Computed values

Ti4GeSi7 (I212121) by DFT (r2SCAN) -> G-modulus 118 GPa, E-modulus 279 GPa
monoclinic Sc5 Te6 (No. 12) by r2SCAN+rVV10 -> surface energy of the most stable facet and termination 0.51 J/m²
V2Ru (I4/mmm) by r2SCAN+rVV10 -> calculated E_g 0.00 eV
triclinic H1 O5 P1 Sb1 (No. 2) by hybrid DFT (HSE06) -> calculated E_g 3.45 eV
tetragonal Ca1 Pd2 Sc1 (No. 123) by DFT (r2SCAN) -> G-modulus 31 GPa, E-modulus 83 GPa
tetragonal Eu4 H9 (No. 139) by hybrid DFT (HSE06) -> calculated E_g 0.00 eV
Sm2RuOs3 (P63/mmc) by DFT (r2SCAN) -> bulk elastic modulus 203 GPa
orthorhombic Al4 Rh2 Sc5(001) surface (No. 55) by DFT (r2SCAN) -> surface formation energy 1.72 J/m²
orthorhombic Ba1 Te3 Zr1 (No. 62) by r2SCAN+rVV10 -> cell volume per atom 33.6 Å³/atom
tetragonal Bi1 Te1 Ti3(001) surface (No. 129) by DFT (r2SCAN) -> surface formation energy 0.07 J/m²
Ti3Tc2Pd (P-3m1) by DFT (r2SCAN) -> ρ 8.27 g cm⁻³, energy above the convex hull of competing phases 29 meV/atom, cohesive energy per atom 5.73 eV atom⁻¹, DOS at the Fermi level 0.39 per eV per atom
tetragonal Ge16 Ni47 V1 (No. 139) by DFT (r2SCAN) -> cell volume per atom 11.1 Å³/atom
trigonal Ge1 O6 Te1 Zn1 (No. 149) by r2SCANh -> cell volume per atom 10.7 Å³/atom
rhombohedral Bi1 S2 Tl1 (No. 166) by HSEsol -> calculated E_g 0.69 eV [expt.: band gap 0.4 eV]
orthorhombic Ga1 Mg1 Pd1 (No. 62) by DFT (r2SCAN) -> net spin moment 0.00 μ_B/atom
monoclinic C40 Cl1 Sc30 (No. 5), ISPIN = 1 by DFT (r2SCAN) -> ρ 3.53 g cm⁻³, cohesive energy per atom 6.48 eV atom⁻¹, DOS at the Fermi level 0.226 per eV per atom